1. B31 MnP (100) surface, P termination above Mn: r2SCAN meta-GGA workfunction 5.02 eV